{"compound": "SnPbGe2Si8", "space_group": "P1", "method": "LDA", "remark": "doubtful: the gap is so narrow that the bands may be inverted", "harmonic mean of the directional hole effective masses [m_0]": 0.157}
{"compound": "W2MoC2Si", "space_group": "Cm", "method": "BEEF-vdW", "remark": "doubtful: it includes the strain energy of another functional's geometry", "heat of formation [eV per atom]": 0.14}
{"compound": "Ba4AsP11", "space_group": "P1", "method": "r²SCAN", "remark": "without LO-TO splitting", "highest Γ-point phonon frequency [cm^-1]": 460}
{"compound": "CoAlSb", "space_group": "F-43m", "method": "optPBE-vdW", "cell volume per atom [Å3/atom]": 17.3}
{"compound": "TiGe", "space_group": "Pnma", "measured": "resistivity = 152.2 μΩ cm (298 K)", "method": "r²SCAN", "remark": "doubtful", "intrinsic resistivity at 300 K [uOhm cm]": 30.1}
{"compound": "AuInTe2", "space_group": "I-42d", "method": "r2SCAN+SOC", "heat of formation [eV per atom]": -0.28}
{"compound": "K6OSI2", "space_group": "Fm-3m", "method": "HSE06", "calculated direct gap Eg,dir [eV]": 2.435}
{"compound": "SrTaN2", "space_group": "R-3m", "method": "PBEsol", "wavenumber of the lowest-lying optical phonon at the Brillouin zone centre (negative if imaginary) [cm^-1]": 110.5}
{"compound": "Nb3Mo2Ru", "space_group": "P4/mmm", "system": "on the lattice of V3Mo2Ru", "method": "HSE06", "calculated energy gap [eV]": 0.00}
{"compound": "half-Heusler TiRhSb", "space_group": "F-43m", "method": "PBEsol", "total (electronic + ionic) dielectric constant": 27.0}
{"compound": "Ag2AuCu", "space_group": "P4/mmm", "method": "r2SCAN+D3(BJ)", "density of states within about 0.2 eV of the Fermi energy [states/eV per atom]": 0.251, "⟨vF⟩ [10⁵ m/s]": 10.57}
{"compound": "Cs2KPdCl5F", "space_group": "Cm", "method": "SevenNet-l3i5 (machine-learned potential)", "cell volume per atom [Å3/atom]": 30.3}